PBEsol gives LiSrBi (100) [P4/nmm] (film 4.8 angstroms in thickness) a ⟨dNN⟩ of 2.908 Å, a film thickness measured between the outermost atomic centers of 2.266 Å and a smallest interatomic separation of 2.782 Å. r2SCAN predicts that HfZr3NbN5 (010) [Imm2] (film 9.0 angstroms in thickness) has a ⟨dNN⟩ of 2.203 Å, a film thickness measured between the outermost atomic centers of 7.199 Å and a smallest interatomic separation of 2.105 Å. r2SCAN gives Ti8Al (001) [I4/mmm] (film 3.9 angstroms in thickness) a ⟨dNN⟩ of 2.674 Å, a film thickness measured between the outermost atomic centers of 1.976 Å and a smallest interatomic separation of 2.652 Å. PBEsol gives ZrNiAl-type GdPdAl (10-10) (film 18.5 angstroms in thickness) a ⟨dNN⟩ of 2.732 Å, a film thickness measured between the outermost atomic centers of 17.01 Å and a smallest interatomic separation of 2.607 Å.